Computed values

Crystal	Space group	Method	DOS near EF (about ±0.2 eV) [states/eV per atom]	Average band velocity magnitude at EF [10⁵ m/s]
PtPdAgGa	P4mm	optB86b-vdW	0.264	8.970